When the (112̄0) surface of In1 La1 Pd1 Pt1 [No. 187] (4.6 Å film) is calculated with optB88-vdW, the D(E) averaged from about 0.2 eV below to about 0.2 eV above E_F is 0.487 states/eV per atom.

When a sheet of NbTe2 [P-6m2] (3 layers) is calculated with DFT (LDA), the D(E) averaged from about 0.2 eV below to about 0.2 eV above E_F is 1.018 states/eV per atom.

We ran HSE12s on Fe2 Mn1 Pt1 [No. 139] (remark: not the ground state) and found that its D(E) averaged from about 0.2 eV below to about 0.2 eV above E_F is 0.515 states/eV per atom, its spin polarization near the Fermi level is -64.62 % and its largest atomic spin magnetic moment is 4.076 μB.

When the (001) surface of ZrCuGe [P4/nmm] (20.0 Å film) is calculated with BEEF-vdW, the D(E) averaged from about 0.2 eV below to about 0.2 eV above E_F is 0.534 states/eV per atom.

We ran WC on Cu1 In4 Y5 [No. 123] and found that its D(E) averaged from about 0.2 eV below to about 0.2 eV above E_F is 0.723 states/eV per atom.

When the (100) surface of NpAl4 [Imma] (8.8 Å film) is calculated with DFT (PBEsol) (remark: not the ground state; doubtful), the D(E) averaged from about 0.2 eV below to about 0.2 eV above E_F is 1.875 states/eV per atom and the spin polarization near the Fermi level is 67.78 %.

We ran r2SCAN+SOC on the (112̄0) surface of Ge1 Pt1 Zr1 [No. 186] (6.4 Å film) and found that its D(E) averaged from about 0.2 eV below to about 0.2 eV above E_F is 0.738 states/eV per atom.

When Cu1 Pd1 Sc1 Sn1 [No. 216] is calculated with MVS, the D(E) averaged from about 0.2 eV below to about 0.2 eV above E_F is 0.340 states/eV per atom and the average electron speed at the Fermi level is 5.514 10⁵ m/s.

When the (001) surface of In1 Pd2 [No. 62] (4.1 Å film) is calculated with DFT (r2SCAN), the D(E) averaged from about 0.2 eV below to about 0.2 eV above E_F is 0.510 states/eV per atom.

We ran DFT (r2SCAN) on the (10-10) surface of KNa2 [P63/mmc] (19.0 Å film) and found that its D(E) averaged from about 0.2 eV below to about 0.2 eV above E_F is 0.517 states/eV per atom.

When the (101) surface of Cr1 Nb4 Si3 [No. 140] (8.8 Å film) is calculated with DFT (r2SCAN), the D(E) averaged from about 0.2 eV below to about 0.2 eV above E_F is 0.616 states/eV per atom.

We ran hybrid DFT (HSE06) on the (101) surface of ScVAu4 [P4/mmm] (12.8 Å film) and found that its D(E) averaged from about 0.2 eV below to about 0.2 eV above E_F is 0.324 states/eV per atom, its spin polarization near the Fermi level is -2.23 % and its largest atomic spin magnetic moment is 2.600 μB.

We ran DFT (PBEsol) on the (100) surface of B1 In2 Sb3 [No. 119] (6.4 Å film) and found that its D(E) averaged from about 0.2 eV below to about 0.2 eV above E_F is 0.221 states/eV per atom.

When Al1 O1 Zr6 [No. 148] is calculated with HISS, the D(E) averaged from about 0.2 eV below to about 0.2 eV above E_F is 0.544 states/eV per atom.

We ran DFT (r2SCAN) on the (112̄0) surface of Ag2 Ca4 Ga1 In1 [No. 166] (7.8 Å film) and found that its D(E) averaged from about 0.2 eV below to about 0.2 eV above E_F is 0.703 states/eV per atom.

When a sheet of W2N3 [P63/mmc] (3 layers) is calculated with r2SCAN+rVV10, the D(E) averaged from about 0.2 eV below to about 0.2 eV above E_F is 0.358 states/eV per atom.

When Rh3 Ti2 Y1 [No. 123] is calculated with MS-PBEl, the D(E) averaged from about 0.2 eV below to about 0.2 eV above E_F is 0.595 states/eV per atom.

When the (112̄0) surface of B2 Nb4 S1 Sn1 [No. 187] (6.6 Å film) is calculated with DFT (r2SCAN), the D(E) averaged from about 0.2 eV below to about 0.2 eV above E_F is 0.593 states/eV per atom.

We ran hybrid DFT (HSE06) on the (101) surface of Ca1 Fe2 Si2 [No. 139] (7.2 Å film) and found that its D(E) averaged from about 0.2 eV below to about 0.2 eV above E_F is 0.334 states/eV per atom, its spin polarization near the Fermi level is 26.87 % and its largest atomic spin magnetic moment is 2.742 μB.

When the (100) surface of Ge1 Nb1 Ni1 [No. 62] (12.5 Å film) is calculated with DFT (r2SCAN), the D(E) averaged from about 0.2 eV below to about 0.2 eV above E_F is 0.812 states/eV per atom.

We ran DFT (r2SCAN) on the (110) surface of Pt2 Ta1 [No. 139] (4.8 Å film) and found that its D(E) averaged from about 0.2 eV below to about 0.2 eV above E_F is 0.667 states/eV per atom.

We ran DFT (r2SCAN) on a (110) film of Co2Pt2NiAl (about 8 Å thick, with Ti for the outermost Al) and found that its D(E) averaged from about 0.2 eV below to about 0.2 eV above E_F is 0.759 states/eV per atom, its spin polarization near the Fermi level is -38.44 % and its largest atomic spin magnetic moment is 2.263 μB.

We ran r2SCAN+SOC on the (001) surface of Ga2 Sr1 Zn1 [No. 63] (10.1 Å film) and found that its D(E) averaged from about 0.2 eV below to about 0.2 eV above E_F is 0.640 states/eV per atom.

We ran r2SCAN+rVV10 on the (101̄0) surface of Cu7 Ni2 [No. 162] (7.5 Å film) and found that its D(E) averaged from about 0.2 eV below to about 0.2 eV above E_F is 0.607 states/eV per atom.